DFT results

When C9H5N [P-1] (-1.5% biaxial strain in the (010) plane) is calculated with r²SCAN+D3(BJ) (remark: doubtful), the electron effective mass is 1.34 m_e.
When InO8ScSe2 [P-3m1] is calculated with MS2, the electron effective mass is 0.60 m_e.
When AsCaO6P [P312] is calculated with revTPSS, the electron effective mass is 0.56 m_e.
When Xe [Fm-3m] (at 4 GPa) is calculated with r²SCAN+rVV10, the electron effective mass is 0.44 m_e.
When CuH [P63mc] (+2.4% biaxial strain in the (0001) plane) is calculated with DFT (PBEsol), the electron effective mass is 0.16 m_e.
We ran DFT (r2SCAN) on ordered Cd0.125Zn0.875S0.75Se0.25 [P3m1] and found that its electron effective mass is 0.19 m_e.
We ran DFT (LDA) on ordered MoTe1.75Se0.25 [Cm] (-1.2% biaxial strain in the (100) plane) (remark: doubtful) and found that its electron effective mass is 0.52 m_e.
We ran DFT (LDA) on CS2 [P42/mnm] (+2.25% biaxial strain in the (001) plane, other dimensions held) and found that its electron effective mass is 0.88 m_e.